Simulation summary

At the rMS-RPBEl level, the (101) surface of tetragonal Ta4Mo (I4/mmm) (9.5 Å thick film) shows an electron work function of 3.52 eV. According to r2SCAN+rVV10, a sheet of Hf3Se2 (I4/mmm) (1 layer) (remark: doubtful) has an electron work function of 3.90 eV. According to GGA-PBEsol, the (001) surface of monoclinic Mn5Fe2 (C2/c) (6.2 Å thick film) (remark: doubtful) has an electron work function of 4.25 eV. According to HSE, the (010) surface of monoclinic Sc6Sb5Te (C2/m) (18.5 Å thick film) has an electron work function of 3.95 eV. At the HSE12s level, the (100) surface of monoclinic Tl6SePo2 (C2/m) (8.9 Å thick film) (remark: doubtful: this k-mesh is coarse for a metal) shows an electron work function of 4.14 eV. At the GGA-PBEsol level, a (010) surface slab of Ba2Ag2Sn (with a thickness of about 13 Å, orientation given in the ordered crystal's own axes) shows an electron work function of 2.82 eV. According to r2SCAN+SOC, the (100) surface of tetragonal Nb2MoGa2 (P4/mbm) (10.1 Å thick film) has an electron work function of 4.29 eV. At the GGA-PBEsol level, the (001) surface of AuAg3 (Cmcm) (9.4 Å film) (remark: doubtful: the k-mesh, or the interpolation on it, may be too coarse) shows an electron work function of 4.65 eV. According to HSE, a (001) film of Nb3WMo2 (about 14 Å thick ({110} on the underlying cubic axes), with Si for the outermost Mo) has an electron work function of 4.43 eV. At the GGA-PBEsol level, the (100) surface of orthorhombic Sr2GdO4 (Pbam) (6.1 Å thick film) shows an electron work function of 4.70 eV. According to r²SCAN, the (100) surface of TaCo4Ga3 (I4/mmm) (4.1 Å film) has an electron work function of 4.58 eV. According to HISS, the (100) surface of tetragonal Ti4Co (I4/m) (3.5 Å thick film) has an electron work function of 3.57 eV. At the LDA level, a (110) surface slab of Zr2MoCu (approx. thickness 7 Å, Au instead of the outermost Cu) shows an electron work function of 4.14 eV. According to HISS, a (11-20) surface slab of LaAuAs (thickness t ≈ 9 Å (ordered-cell indices), Cu substitution at the outermost Au sites) (remark: doubtful: this k-mesh is coarse for a metal) has an electron work function of 3.24 eV. At the LDA level, a (101) surface slab of TiAg (≈14-Å-thick layer) shows an electron work function of 4.45 eV. At the TM level, the (110) surface of tetragonal NbNi2Al3 (P4/mmm) (4.0 Å thick film) shows an electron work function of 4.45 eV. At the MVS level, the (100) surface of CaPtAuAl2 (P4/nmm) (8.6 Å film) shows an electron work function of 3.87 eV. At the HSE level, the (111) surface of cubic Cu3Si (Pm-3m) (10.4 Å thick film) shows an electron work function of 4.78 eV. According to r2SCAN+D3(BJ), the (010) surface of orthorhombic AgCu5 (Amm2) (7.9 Å thick film) has an electron work function of 4.35 eV. According to GGA-PBEsol, the (10-11) surface of Sc4Ir2Pt (R-3m) (7.7 Å film) has an electron work function of 2.96 eV. According to LDA, the (101) surface of tetragonal NbPd2Al3 (P4/mmm) (11.3 Å thick film) has an electron work function of 4.47 eV. According to rev-vdW-DF2, the (110) surface of tetragonal ScRh4 (I4/m) (8.6 Å thick film) has an electron work function of 5.05 eV. According to HSE03, a 2D form of rhombohedral V3CrSe8 (R-3m) (2-layer stack) has an electron work function of 5.79 eV. At the r²SCAN level, the (10-10) surface of PdAu3 (P63/mmc) (9.8 Å film) shows an electron work function of 5.25 eV.